Simulation summary

[DD-RSH-CAM] α-quartz SiO₂ (space group P3₂21, trigonal), Znᵢ defect (remark: further charges may be stable): (2+/+) CTL above the VBM = 6.81 eV, (2+/+) CTL below the CBM = 4.14 eV, (+/0) CTL above the VBM = 7.18 eV, (+/0) CTL below the CBM = 3.76 eV
[HSE] Na2ZnCl4 (space group Pnma), (110) surface, ending in 2 Cl over ZnCl, from the bulk band edges: electron affinity χ = 2.8 eV
[r2SCAN with HSE06 band edges] Cu1 La1 S1 Te1 (space group P2₁/c, monoclinic), V_S defect, growth conditions most conducive to defect formation (remark: further charges may be stable): formation energy (charge +2, Fermi level at VBM) = 1.40 eV, formation energy (charge +1, Fermi level at VBM) = 1.96 eV, formation energy (charge 0, Fermi level at VBM) = 2.64 eV
[r2SCAN+rVV10 with HSE06 band edges] Al1 Sb3 Sr3 (space group Cmce, orthorhombic), V_Al defect, growth conditions most conducive to defect formation (remark: further charges may be stable): defect formation enthalpy with the Fermi energy at midgap = 1.19 eV
[r2SCAN with HSE06 band edges] Ca3 Mg1 O4 (space group Cmmm, orthorhombic), Tb_Ca defect, 4f site at (0.25, 0.25, 0.5) (remark: further charges may be stable): N_unpaired (excluding 4f, q = +1) = 0.00, N_unpaired (excluding 4f, q = 0) = 1
[r2SCAN+rVV10] Au1 In5 Te8(001) surface (space group C2, monoclinic), top layer a half layer of InTe₂, then Te: mean surface excess energy per unit area = 0.51 J/m², mean tensile surface stress τ (in-plane average) = 0.3 N/m
[r2SCAN+rVV10] C₈H₈BF₂LiN₂O₄(010) surface (space group P2₁/m, monoclinic), top layer N (out of ON), then C, 2 H, C, C, 2 H, 2 H, C, C, 2 H, C, ON, O, C, LiBF₂, C, O, ON, C, 2 H, C, C, 2 H, 2 H, C, C, 2 H, C, ON and O, from the bulk band edges: electron affinity χ = 3.5 eV
[r²SCAN] As2 O8 Pd3(001) surface (space group P1̄, triclinic), top layer O, then PdO: outward shift δz of outer O atoms with respect to mid-slab = 0.07 Å